{"formula": "Ba2O6SnTi", "sg": "P4/mmm", "case": "+1.5% biaxial strain in the (001) plane", "xc": "MACE-MPA-0+D3(BJ) (machine-learned potential)", "atomic volume [Å3/atom]": 13.8}
{"formula": "Ge4Si", "sg": "C2/m", "xc": "GGA-PBE", "lattice parameter a [Å]": 20.95, "lattice constant b [Å]": 4.033, "c-axis length [Å]": 5.700, "crystallographic density D_x [g/cc]": 4.567, "avg. NN distance r_NN [Å]": 2.445, "cell angle beta (conventional cell) [deg]": 105.8}
{"formula": "Pb3HfTi2Se9", "sg": "Cmmm", "xc": "SevenNet-l3i5 (machine-learned potential)", "remark": "without LO-TO splitting", "highest phonon wavenumber at q = 0 (without LO–TO splitting) [cm⁻¹]": 280}
{"formula": "ordered Sn0.5Ge0.5HfO4", "sg": "Cmm2", "case": "at 6 GPa", "xc": "GGA-PBE", "computed bandgap [eV]": 2.53}